Simulation summary

Crystal; Symmetry; Case; Method; Remark; Result
O out-diffusion at Si-terminated NiSi2(111); -; 2.0 at./nm² of O, subsurface-to-surface migration between the most stable sites, starting depth up to 2.58 Å; r2SCAN+rVV10 + harmonic transition-state theory on rescaled rev-vdW-DF2 geometries and vibrations; not checked against measurements; "log10 of the rate constant in s⁻¹ (200 °C) 0.7; log10 of the rate constant in s⁻¹ (300 °C) 2.9; log10 of the rate constant in s⁻¹ (400 °C) 4.4"
neon–yttrium neutral-atom pair in isolation; -; lowest-energy spin-unrestricted solution found; scalar-relativistic CCSD(T); "less sure, as one determinant describes the pair poorly; unlike r2SCAN's"; net number of unpaired spins (0.9 Å apart) 1
adsorption structure of O3 on dehydrated a-SiO2 bearing 1.4 free OH nm⁻² and strained, surface-exposed silicon atoms; -; adsorbed without dissociation, 0.69/nm²; r2SCAN+rVV10; "one small patch, and a learned potential made the glass; the surface is metastable, as it has a lower form"; "shortest bond from adsorbate O to surface Si 1.75 Å; largest change in O-O bond length on adsorption 0.200 Å"
4H-silicon carbide; P6_3mc; Si monovacancy neighboring a substitutional F impurity at the C site (V_Si–F_C), on the hexagonal site of Si and the quasi-cubic site of C, magnetic moment 2 μB at charge +1 and 1 μB at charge 0, metastable configuration at charge 0; DFT (r2SCAN); -; "mass-weighted displacement ΔQ between the charge states (+1/0) 0.78 amu^½ Å; largest displacement of an atom between the charge states (+1/0) 0.06 Å"